First-principles data

Task: estimate the r²SCAN result for amorphous HfO2 with a crystalline CrTi metal gate, with 4.5 interfacial O atoms per nm² (remark: a learned potential made the glass; this method failed its lab check).
Answer: effective work function of the metal on the dielectric 3.887 eV